First-principles data

* ThNI (P4/nmm): r2SCAN+rVV10 shifted to the HSE06 gap n_∞ 2.38, high-frequency dielectric constant 5.66, optical constant n at 589 nm 2.47, birefringence in the long-wavelength limit 0.109, optical anisotropy Δn (589 nm) 0.120, Abbe's number 20
* La2RuZnC (P4/mmm): r2SCAN n(Zn 3d) per atom summed over filled states 10, occupied Zn 3d band center relative to the Fermi level -7.32 eV, n(C 2p) per atom summed over filled states 3.1, occupied C 2p band center relative to the Fermi level -3.07 eV
* tetragonal Sr2NiBiN (P4/mmm): r2SCAN partial DOS of Sr 4d states at E_F per eV and Sr atom 0.10, partial DOS of Ni 3d states at E_F per eV and Ni atom 0.65, partial DOS of Bi 6s states at E_F per eV and Bi atom 0.011, partial DOS of Bi 6p states at E_F per eV and Bi atom 0.29, partial DOS of N 2p states at E_F per eV and N atom 0.39
* orthorhombic BiSc2NpO8 (Cmmm): r2SCAN formation enthalpy -2.8 eV/atom